{"compound": "C7H12ClCuN5O6", "space_group": "P-1, triclinic", "method": "r2SCAN+rVV10 shifted to the HSE06 gap", "refractive index n (λ → ∞)": 1.76, "ε∞": 3.11, "n at 589 nm": 1.82, "Δn (long-wavelength limit)": 0.312, "optical anisotropy Δn (589 nm)": 0.369, "reciprocal dispersive power": 16}